Experiment gives MgO (Fm-3m) a band gap of 7.8 eV (direct). B3 magnesium monoxide was studied in SCAN, where its calculated VBM–CBM gap equals 4.3 eV.

trigonal HfTa4NbC6 (hafnium tantalum niobium carbide) (space group P3m1, no. 156) (uniaxial strain ε = -2.4% along [11-20]) was studied in PBE, where its calculated VBM–CBM gap equals 0.0 eV.